Computed values

Q: What does GGA-PBEsol give for trigonal Zr2HfPb3O9 (P3m1) (biaxially strained by +1.5% in the (0001) plane)?
A: The static dielectric constant is 49.8.

Task: estimate the GGA-PBE result for rock-salt KF.
Answer: static dielectric constant 6.4
As measured, it has a static permittivity of 5.5 (NaCl type, infrared reflectivity oscillator fit).